Calculated properties

With RPBE, we obtain for BrCsI<sub>2</sub>Pb perovskite [P4/mmm] (remark: doubtful: it includes the strain energy of another functional's geometry) a ΔH<sub>f</sub> of -1.15 eV atom⁻¹.
With SCAN, we obtain for Pb2HfTiO6 [R3m] (remark: doubtful: it includes the strain energy of another functional's geometry) a ΔH<sub>f</sub> of -2.72 eV atom⁻¹.
Calculations on Hf2ZrTiO8 [Pmm2] with PBEsol yield a ΔH<sub>f</sub> of -3.44 eV atom⁻¹.
With PBEsol, we obtain for magnesium cadmium zinc oxide (MgCd<sub>3</sub>Zn<sub>2</sub>O<sub>6</sub>) [P3m1] (remark: doubtful: it includes the strain energy of another functional's geometry) a ΔH<sub>f</sub> of -1.38 eV atom⁻¹.
Calculations on ordered Cs<sub>0.5</sub>Rb<sub>0.5</sub>SrI<sub>3</sub> [P4/mmm] with PBE (remark: doubtful: it includes the strain energy of another functional's geometry) yield a ΔH<sub>f</sub> of -1.72 eV atom⁻¹.
Calculations on Fe3Co2Mn [P-3m1] with vdW-DF2 (remark: doubtful: it includes the strain energy of another functional's geometry) yield a ΔH<sub>f</sub> of 0.03 eV atom⁻¹.
With revPBE, we obtain for tantalum titanium oxide (TaTiO<sub>4</sub>) [Cmmm] a ΔH<sub>f</sub> of -2.84 eV atom⁻¹.
Calculations on scandium copper sulfide (ScCuS<sub>2</sub>) [P3m1] with SevenNet-l3i5 (machine-learned potential) yield a ΔH<sub>f</sub> of -1.29 eV atom⁻¹.
With RPBE, we obtain for platinum cobalt germanide (PtCo<sub>3</sub>Ge<sub>4</sub>) [Pm] (remark: doubtful: it includes the strain energy of another functional's geometry) a ΔH<sub>f</sub> of -0.22 eV atom⁻¹.
Calculations on NaHgCl2 [P4/mmm] with LDA yield a ΔH<sub>f</sub> of -1.29 eV atom⁻¹.
Calculations on GeHfO<sub>4</sub> [I4<sub>1</sub>md] with PBEsol (remark: doubtful: it includes the strain energy of another functional's geometry) yield a ΔH<sub>f</sub> of -2.62 eV atom⁻¹.
With SevenNet-l3i5 (machine-learned potential), we obtain for calcium strontium copper oxide (CaSrCuO<sub>3</sub>) [Imm2] a ΔH<sub>f</sub> of -2.12 eV atom⁻¹.